First-principles data

Formula, System, Theory, Remark, Quadrupole coupling C_Q of ¹⁷O [MHz], Field-gradient asymmetry η
InGaZnO₄ in a low-density amorphous state at 4.75 g/cm³, "O atom (bonded to 1 In, 1 Ga and 1 Zn; 2.32 Å from the defect) at interstitial H (charge -1; as a hydroxyl; nearest metals In at 2.5 Å, Zn at 2.5 Å, In at 2.8 Å, Ga at 2.9 Å and In at 3.0 Å)", r2SCAN, "such values missed their lab check; a learned potential made the glass; metals trap two of the electrons, and in HSE06 such forms are almost never as stable as charge +1", 5.17, 0.38
a-In–Ga–Zn–O with cation ratio In:Ga:Zn = 3:1:1, "O atom (bonded to 2 In and 1 Ga; 3.99 Å from the defect) at interstitial H (charge +1; as a hydroxyl; nearest metals In at 2.5 Å, Ga at 2.6 Å, In at 2.7 Å, In at 2.7 Å and In at 2.8 Å)", r2SCAN, such values missed their lab check; a learned potential made the glass, 3.06, 0.32